DFT results

A 2D form of InGeS3 in P-31m, No. 162 (1 layer) was studied in HISS, where its calculated smallest direct gap equals 3.566 eV.
The (11-20) facet of ordered In0.6Ga0.4P0.8Sb0.2 in R3m, No. 160 (6.2 Å film) was studied in N12-SX, where its calculated smallest direct gap equals 1.041 eV.
The (1 1 0) facet of HfNH in F-43m, No. 216 (10.4 Å film) was studied in sX-LDA, where its calculated smallest direct gap equals 2.343 eV.
The (10-10) facet of LiRhSe2 in P-3m1, No. 164 (13.0 Å film) was studied in HSE06 hybrid DFT, where its calculated smallest direct gap equals 1.056 eV.